Calculated properties

* InAlGa2P4 [Pmm2]: HSE06 E_mix (ref. InGa3P4 and InAl3P4, both Pmm2) 2.717 meV per atom